DFT results

crystal & space group & method & remark & electron effective mass [mₑ] \\
\hline
Sb4S3Te3 & Cm & LDA & doubtful: the gap is so narrow that the bands may be inverted & 0.22 \\
GaAl3As4 & Cc & PBEsol & doubtful & 0.10 \\
Zr3GeSi2N8 & No. 6 & PBEsol & - & 0.45 \\
InGaS3 & No. 161 & LDA & - & 0.07 \\
RbYCdAs2 & No. 36 & PBE+rVV10L & doubtful & 0.34 \\
Sn3SiS8 & No. 5 & r2SCAN & - & 0.48 \\
In2GaAl3Sb5As & No. 8 & r2SCAN & - & 0.06 \\
Cu4Zn2HfTiSe8 & No. 5 & PBEsol & - & 0.74 \\